Simulation summary

formula & case & theory & remark & net GPC (Rh, 100 °C) [atoms/nm²] \\
\hline
thermal atomic layer deposition of Rh on Rh(211) from Rh(CH2CHCH2)(CO)2 and O2, with Rh(CH2CHCH2)(CO)2 dosed first & doses: 10 Pa for 2 s then 100 Pa for 10 s, with 5 s purges & a mean-field microkinetic model on RPBE//rev-vdW-DF2 (worse than guessing on published processes) & this model missed its lab check; every site acts as a step edge in the model; the precursor already loosens a ligand as it lands; the model has no sink for the precursor's carbon, so any that stays limits growth; saturation is unsure, as dense layers rebuild the surface; no growth of Rh, with solid C favoured; that may be false, as this functional puts deposition too far uphill & 0.00 \\